DFT results

formula  space group  case  experiment  functional  result
(001)-oriented rock-salt hafnium monocarbide surface  Fm-3m  18.4 Å thick film  HfC (phase not stated): mean surface energy 2.13 J/m² (1723 K, multiphase equilibrium)  SevenNet-l3i5 (machine-learned potential)  γ_surf 1.95 J m⁻²
(11-20)-oriented InAl2As3 surface  P3m1  6.2 Å thick film  -  HSE06@PBE  calculated lowest direct band-gap energy E_dir 1.158 eV